First-principles data

| Crystal | System | Functional | Remark | Result |
|---|---|---|---|---|
| ScGa/3C-SiC (110) Schottky contact | - | r²SCAN with HSE06 band edges | this method failed its lab check | n-type SBH 0.32 eV; p-type SBH 1.90 eV |
| Au3Zn on AlGaN2(0001) | - | r²SCAN with HSE06 band edges | this method failed its lab check | n-type SBH 1.75 eV; p-type SBH 2.43 eV |
| interface between largely disordered Ir3Lu and a-Al2O3, with 7 O/nm² at the interface | - | r2SCAN meta-GGA | a learned potential made the glass | separated-electrode WF 3.609 eV |
| interstitial Na at the Ge/Si(110) interface | 1.59 x 10^14 cm^-2 | r2SCAN meta-GGA | - | dopant segregation energy (interface minus Si bulk) -0.36 eV; dopant segregation energy (interface minus Ge bulk) 0.01 eV; E(impurity in Ge) − E(impurity in Si) -0.37 eV |
| Al3Mo on amorphous HfSiO4 | - | r2SCAN meta-GGA | a learned potential made the glass | separated-electrode WF 4.205 eV; W_sep (unrelaxed) 1.023 J m-2 |
| P63/mmc Ta2GaC(0001) on R-3m RbHoO2(0001) | - | r²SCAN+rVV10 with HSE06 band edges | this method failed a lab check: a barrier's change between two metals on one substrate; 4f levels left out | n-type SBH 4.33 eV; p-type SBH 0.73 eV |
| I-42d AgInS2(110) on P-4m2 AlGaAs2(100) [zincblende (110)] | - | r²SCAN+rVV10 | - | separation work 1.63 J m-2; d_min across the interface 2.27 angstrom; interface dipole Δ 0.15 eV |
| 4H SiC(10-10) on Fm-3m BaS(100) | - | r²SCAN+rVV10 | - | separation work 0.86 J m-2; minimum atom–atom distance between film and substrate 2.26 angstrom; interface dipole Δ 2.48 eV |